Calculated properties

| Crystal | Symmetry | System | Method | Remark | Result | lab value |
|---|---|---|---|---|---|---|
| SrNiGe2 | No. 63 | - | DFT (PBEsol) | - | volume 19.3 Å³ per atom | - |
| LuF3 | No. 221 | - | DFT (PBEsol) | - | volume 19.4 Å³ per atom | - |
| IrCo2Ga (110) surface | No. 216 | 6.2 Å thick film | PBEsol+DMFT | - | largest lasting moment of a d shell in the paramagnet 1.798 μB; largest instantaneous moment of a d shell 1.993 μB; mass enhancement of the quasiparticles 5.310 | - |
| In4Sn5 (010) surface | No. 12 | 9.6 Å thick film | r2SCAN meta-GGA | - | surface energy 0.37 J/m² | - |
| SnPtS4 | P3m1 | P substituting for S (site 2 of 4), 1 in 16 | rev-vdW-DF2 | - | lattice constant a 3.639 Å; lattice constant c 10.86 Å; mean distance from the doped site to its 3 nearest neighbours 2.370 Å; change in volume per atom -1.506 % | - |
| Zr3Ni | No. 63 | - | DFT (PBEsol) | - | energy of formation -0.25 eV per atom | - |
| U2PN2 | No. 164 | - | DFT (PBEsol) | - | lattice constant a 3.735 Å; lattice constant c 6.420 Å | a = 3.802 Å (hexagonal La2O3 type) |
| Mo4As3P | Pm | - | r2SCAN meta-GGA | - | computed band gap 0.00 eV | - |
| galena (PbS) | Fm-3m | Tl substituting for Pb, 1 in 16 | r2SCAN meta-GGA | - | reflectance at 589 nm 41.06 %; refractive index at 589 nm 4.464; extinction coefficient at 589 nm 0.664; refractive index at 193 nm 0.875; extinction coefficient at 193 nm 1.654 | - |
| Ba2Pt6AlP (11-20) surface | No. 166 | 6.5 Å thick film | DFT (PBEsol) | - | density of states within about 0.2 eV of the Fermi level 0.596 states/eV per atom | - |
| zircon-type DyVO4 (110) surface | - | 5.0 Å thick film | DFT (PBEsol) | - | net moment 0.83 μB per atom | - |
| MgLu2TiO6 | P21/c | (010) surface, 5.5 Å film | DFT (PBEsol) | - | electron affinity 2.52 eV | - |
| Ti5MoCu2 | No. 139 | neutral titanium antisite on the molybdenum site, 32-atom supercell | DFT (PBEsol) | - | density of states within about 0.4 eV of the Fermi level 1.324 states/eV per atom | - |
| Ag5Cu2Al7 | P-6m2 | Si substituting for Al (site 1 of 4), 14.3% Si | DFT-LDA | doubtful: the cells may differ in a second way, such as a distortion that only some of them made, so their differences needn't come from the stated change | density of states within about 0.4 eV of the Fermi level 0.263 states/eV per atom | - |
| CaLa2Si2 | No. 127 | germanium replacing silicon, site fraction 1/12 | HSE06 hybrid DFT | - | substitution energy -0.32 eV | - |
| ScIrCoSn (110) surface | No. 216 | 4.4 Å thick film | r²SCAN+rVV10 | - | net moment 0.24 μB per atom | - |
| LaPd4Ag2 | No. 139 | neutral silver antisite on the palladium site, 28-atom supercell, elemental reference states | HSE06 hybrid DFT | doubtful: it includes the strain energy of another functional's geometry | defect formation energy 0.53 eV | - |
| Ta2NbC3 | No. 63 | - | r2SCAN meta-GGA | - | lattice constant a 4.466 Å; lattice constant b 13.46 Å; lattice constant c 4.466 Å; density 12.15 g/cm³; mean distance to the nearest neighbour 2.226 Å; shortest distance between two atoms 2.220 Å | - |
| PtPdNi2 | R-3m | (11-20) surface, 5.3 Å film | DFT (PBEsol) | - | work function 4.99 eV | - |
| Nb3Mo2CrC2N4 | No. 8 | - | DFT (PBEsol) | - | mean distance from N to its 6 nearest neighbours 2.178 Å; mean distance from C to its 6 nearest neighbours 2.183 Å | - |
| TaVB4 | No. 191 | - | optPBE-vdW | - | computed band gap 0.00 eV | - |
| Na2PdH6 | Fm-3m | (111) surface, 4.2 Å film | r2SCAN meta-GGA | - | electron affinity 1.95 eV | - |
| CaMnOS (100) surface | No. 36 | 7.5 Å thick film | DFT (PBEsol) | not the ground state | largest spin moment on one atom 3.886 μB | - |
| Ta4Nb3V | No. 123 | neutral niobium antisite on the vanadium site, 32-atom supercell, elemental reference states | optB88-vdW | doubtful: it includes the strain energy of another functional's geometry | defect formation energy 0.06 eV | - |
| Pb4Sn2Mg2Te7S | P1 | - | r2SCAN meta-GGA | - | energy of formation -0.58 eV per atom | - |
| D019 Fe3Ga (10-10) surface | - | 13.2 Å thick film | r2SCAN meta-GGA | - | work function 4.67 eV | - |
| ordered HgS0.2Se0.2Te0.6 | No. 8 | neutral vacancy on the mercury sublattice (next to 4 Te), 30-atom supercell | vdW-DF-C09 | - | computed gap between filled and empty levels 0.000 eV | - |
| MgTi2Ir2 | No. 127 | - | MACE-MPA-0 (machine-learned potential) | - | shear modulus (Hill average) 41.50 GPa; Young's modulus (Hill average) 113.4 GPa; elastic constant C11 173.9 GPa; elastic constant C12 149.4 GPa; elastic constant C13 89.16 GPa; elastic constant C33 273.7 GPa | - |
| Ti8CN4 | No. 166 | bismuth replacing titanium (3-fold site), site fraction 1/16 | DFT (PBEsol) | - | density of states within about 0.4 eV of the Fermi level 0.549 states/eV per atom | - |
| ordered Hf0.375Zr0.375Ti0.25N | No. 8 | neutral native nitrogen interstitial, 48-atom supercell | r²SCAN+SOC | - | density of states within about 0.4 eV of the Fermi level 0.324 states/eV per atom | - |
| NaFe2Sb2 (100) surface | No. 139 | 6.9 Å thick film | DFT (PBEsol) | - | mean distance to the nearest neighbour 2.606 Å; distance between the film's outermost nuclei 5.778 Å; shortest distance between two atoms 2.346 Å | - |
| Be2ZnTe3 | No. 9 | - | mBEEF | doubtful: it includes the strain energy of another functional's geometry | energy of formation -0.49 eV per atom | - |